DFT results

At the HISS level, W substituting for Ga in monoclinic IGZO (InGaZnO4) (space group P2/m) (ordered cations, spin moment of 0 μB in the +3 charge state and 1 μB in the +2 charge state) (remark: such barriers missed their lab check, and real ones can be far lower) shows a Marcus electron-capture barrier, q = +3 of 0.02 eV, a classical hole capture barrier at charge +2 from the configuration coordinate diagram of 0.47 eV and a Marcus hole-capture barrier, q = +2 of 0.41 eV.

According to LDA, h-BN-like bulk GaN (layers kept flat) with 41.7 cat.% Sc filling consecutive basal planes one at a time (supercell of Ga28Sc20N48, σ_ij = 0 for all components) (remark: not checked against measurements) has a ΔE vs. wurtzite (B4) of 128.4 meV per formula unit.

According to r2SCAN+rVV10 + spin-orbit coupling, substitutional O2 on the S site in freestanding single-layer 1T-HfS2 (remark: the same atoms are lower as another defect; such values missed their lab check) has a charge-state transition level (2+/0) referenced to the VBM of -0.42 eV, a charge-state transition level (2+/0) under the CBM of 1.99 eV and a position of the +2/0 defect transition level relative to E_vac of -7.07 eV.

At the scalar-relativistic Hartree-Fock level, an isolated neutral Al–Te atom pair (for the lowest-energy unrestricted determinant found) (remark: unlike r2SCAN's) shows a difference between the numbers of majority- and minority-spin electrons at 0.5 Å of 3 and a difference between the numbers of majority- and minority-spin electrons at 0.6 Å of 3.